Calculated properties

Compound & Space group & Case & Functional & Remark & Result \\
\hline
GaSiO3 & P-31m & under +0.75% shear between [0001] and [11-20] & DSH & - & calculated band gap 7.00 eV \\
delafossite PtCoO2 & - & biaxial ε∥ = +1.2%, (0001) plane & PBEsol & - & lowest optical phonon at the zone centre (negative if imaginary) 161.4 cm⁻¹ \\
Pb5Se3Te2 & Immm & at 1 GPa & MACE-MPA-0 (machine-learned potential) & - & volume 31.6 Å³/atom \\
Nb2InC & R-3m & - & r2SCAN+rVV10 & - & density of states within about 0.2 eV of the Fermi level 0.465 states/eV per atom; mean Fermi velocity 4.639 10⁵ m/s \\
Sc2ZnO4 & R3m & - & HSE06 & - & lattice constant a 3.379 Å; lattice constant c 26.17 Å; density 4.222 g/cm³; mean distance to the nearest neighbour 2.021 Å \\
NbAl & P63/mmc & - & r2SCAN & - & density 5.767 g/cm³; mean distance to the nearest neighbour 2.870 Å; lattice constant a 2.932 Å; lattice constant c 9.271 Å; mean distance from the Nb site to its 12 nearest neighbours 2.901 Å \\
Ta4N3 & I4/mmm & [001] axis strained uniaxially by +1.6% & HSE06 & - & lowest optical phonon at the zone centre (negative if imaginary) 60.24 cm⁻¹ \\
BaGeAs2O8 & C2/m & biaxial ε∥ = -2%, (001) plane & PET-MAD-S 1.6 (machine-learned potential) & - & energy relative to the unstrained cell 7.017 meV/atom; mean in-plane stress, positive in tension -4.115 GPa \\
Be2CdZnSe4 & P3m1 & - & r2SCAN & - & static dielectric constant 8.8 \\
BaYAgTe3 & Cmcm & - & PBEsol & - & elastic Debye temperature 185.7 K \\
LaGeNO2 & Imma & - & BLYP & doubtful: it includes the strain energy of another functional's geometry & formation energy -1.68 eV/atom \\
LaY2NO2 & P-3m1 & - & MACE-MPA-0 (machine-learned potential) & - & shear modulus (Hill average) 79.35 GPa; Young's modulus (Hill average) 199.5 GPa; elastic constant C11 263.4 GPa; elastic constant C12 93.02 GPa; elastic constant C13 84.66 GPa; elastic constant C33 194.2 GPa \\
Cs2Rb2Li2BiSb & Pm & - & PBEsol & doubtful & mean electronic relative permittivity 7.032; long-wavelength refractive index (mean over directions) 2.652 \\
hexagonal delafossite ScCuO2 & - & [1-100] axis strained uniaxially by -2% & r2SCAN+D3(BJ)-ATM & - & static dielectric constant 12.1 \\
MnCdTe2 & P-4m2 & - & MS-PBEl & - & volume 33.8 Å³/atom \\
Al5P4As & Imm2 & at 2 GPa & r2SCAN & - & longest distance from Al to its first shell of neighbours 2.428 Å; change in volume -2.150 % \\